DFT results

Q: What does mBEEF give for substitutional Ge on the C site (site 1 of 2) in hexagonal NaLa$_2$C$_3$O$_9$F [P$\bar{6}$m2] (1 in 9)?
A: The computed largest E$_g$ near the Fermi energy is 3.997 eV and the computed energy gap between occupied and unoccupied states is 3.997 eV.

Task: estimate the optB88-vdW result for the (10-10) surface of Ca6Pd2Ge [P-62m] (13.4 Å film).
Answer: E$_{vac}$ − E$_F$ 2.57 eV

Q: What does r2SCAN give for orthorhombic TaNbWSi$_6$ [Fmm2]?
A: The a-axis lattice constant is 4.605 angstrom, the cell parameter along the b axis is 8.031 angstrom, the c-axis length is 13.79 angstrom, the ρ$_{calc}$ is 8.159 g/cc, the avg. NN distance r$_{NN}$ is 2.646 angstrom and the shortest nearest-neighbor distance is 2.640 angstrom.

Q: What does HSE06 give for the (100) surface of MnGaB [Cmmm] (8.4 Å film)?
A: The magnetic moment is 0.88 μ_B/atom.

Task: estimate the OFR2 result for triclinic Ti$_2$TaSi$_5$Ge [P1] (remark: doubtful: it includes the strain energy of another functional's geometry).
Answer: formation energy from the elements -0.47 eV per atom

Task: estimate the HSE06 result for tetragonal Nb$_3$ON$_2$ [P4/mmm] (remark: doubtful: it includes the strain energy of another functional's geometry).
Answer: mixing energy relative to NbO and NbN in the Pm$\bar{3}$m structure -109.8 meV atom⁻¹

Q: What does r2SCAN+rVV10 give for the (110) surface of MgNi2Ga [P4/mmm] (6.2 Å film)?
A: The specific surface energy is 1.53 J/m2.

Q: What does optB88-vdW give for trigonal Ni$_2$SeS$_3$ [P$\bar{3}$m1]?
A: The computed energy gap is 0.00 eV.

Q: What does HSE06 give for a neutral Ag-on-In antisite in Pd2Au3AgIn3 [P-62m] (27-atom cell)?
A: The N(E) within ~0.4 eV of E$_F$ is 0.281 states/eV per atom.

Q: What does HSE06 give for a freestanding sheet of MgCd$_2$Cl$_6$?
A: The a-axis lattice constant is 3.796 angstrom, the cell parameter along the b axis is 19.83 angstrom and the thickness d from the bottommost to the topmost atom is 2.886 angstrom.

Task: estimate the r2SCAN result for Au substituting for Zn in Ca2Zn3Al [P63/mmc] (1 in 18).
Answer: a-axis lattice constant 5.609 angstrom, c-axis length 8.753 angstrom, average of the 12 shortest interatomic distances from the doping site 3.005 angstrom and change in average atomic volume 0.040 %

Q: What does r2SCAN give for substitutional S on the O site in tetragonal Na$_2$TlPO$_4$ [I$\bar{4}$2m] (1 in 16)?
A: The a-axis lattice constant is 5.683 angstrom, the c-axis length is 7.477 angstrom, the average distance from the dopant site to its nearest neighbor is 2.070 angstrom and the change in average atomic volume is 4.166 %.